Simulation summary

Calculations on a rock salt LuS(110) slab (7.5 Å film) with PBEsol yield a surface energy γ of 1.21 J m-2.
Calculations on substitutional germanium on the arsenic site (site 6 of 6) in ordered Ga0.875Al0.125As (space group Cm) (12.5% Ge) with PBE yield a calculated energy gap between occupied and unoccupied states of 0.000 eV.
Calculations on a neutral missing selenium atom (site 6 of 6) in ordered Cd0.5Hg0.5Se (space group P1) (24-atom cell) with PBEsol yield an average outward displacement of the defect's nearest neighbors of -0.189 angstrom and a largest atomic shift in the host crystal of 1.685 angstrom.
With r2SCAN+rVV10, we obtain for Sb substituting for Te (site 4 of 7) in WMo3SeTe7 (space group P3m1) (14.3% Sb) (remark: doubtful: the moment doesn't fit the electron count, so bands are partly filled on this k-mesh) a calculated maximum bandgap in the neighbourhood of the Fermi energy of 0.278 eV and a calculated energy gap between occupied and unoccupied states of 0.000 eV.
With HSE06@PBE, we obtain for a nanosheet of Sn2PbO3 (space group Pmmn) (1 layer) a calculated direct gap Eg,dir of 3.475 eV.
Calculations on an ordered GeS0.2Te0.8(010) slab (space group Cm) (6.1 Å film) with LDA yield an electron affinity of 4.52 eV.
Calculations on a neutral missing hafnium atom in ordered Ti0.5Hf0.5O2 (space group Pmma) (24-atom cell) with PBEsol+U yield a total spin magnetic moment of the cell of 2 μB and a largest on-site spin moment of 0.465 μB.
With r2SCAN, we obtain for a TaHfN2(11-20) slab (space group P-6m2) (7.5 Å film) an E_vac − EF of 4.25 eV.
With HSE06@PBE, we obtain for a neutral missing oxygen atom (site 4 of 4) in ordered Hf0.5Zr0.5O2 (space group P21/m) (24-atom cell) a calculated maximum bandgap in the neighbourhood of the Fermi energy of 3.583 eV and a calculated energy gap between occupied and unoccupied states of 2.004 eV.
Calculations on substitutional zinc on the aluminum site in AlBN2 (space group P3m1) (1 in 9) with PBEsol yield a substitutional energy of 4.16 eV.
With r2SCAN, we obtain for the (110) surface of IrO2 (space group Pa-3) (8.6 Å film) an E_vac − EF of 5.27 eV.
Calculations on a Ti2LaKO6(100) slab (space group I-42m) (10.9 Å film) with r2SCAN yield a calculated energy band gap of 2.80 eV.
With PBE, we obtain for Cd substituting for Al in CuAlTe2 (space group I-42d) (1 in 8) a lattice constant a of 6.098 angstrom, a unit cell dimension c of 12.25 angstrom, an average of the 4 shortest interatomic distances from the doping site of 2.817 angstrom and a change in cell volume per atom of 1.156 %.
Calculations on the (010) surface of ZrTiSi4 (space group Amm2) (5.4 Å film) with PBEsol yield an E_vac − EF of 4.44 eV.
Calculations on CrNa4SO8 (space group Amm2) with PBEsol (remark: doubtful) yield an electron effective mass of 4.12 m_e.
Calculations on Ga2ScLuO6 (space group P-3m1) with PW91 (remark: doubtful: it includes the strain energy of another functional's geometry) yield a formation energy referenced to the P63/mmc phases of LuGaO3 and ScGaO3 of 9.168 meV/atom.